| Compound | Method | Radiative electron capture coefficient [10⁻¹³ cm³/s] |
|---|---|---|
| Sr dopant in Al<sub>30</sub>Ga<sub>6</sub>N<sub>36</sub> | HSE06 momentum matrix elements and transition energies | 0.184 |